Computed values

* an O vacancy near the interface of SiO2 on the polar faces of 4H-SiC, 3.1 Å into the amorphous SiO2 from interface 1, the Si face, (0001), of 4H-SiC against SiO2, total charge 0, reaction: Si-Si + NH3 → Si-NH2 + H-Si: DFT-r2SCAN (remark: one path at one site in one model; the bonds that change differ from those named; an end point may not be fully relaxed; the products have a lower arrangement; not checked against measurements) EFS − E(site⁰) − E(NH3, gas) -0.24 eV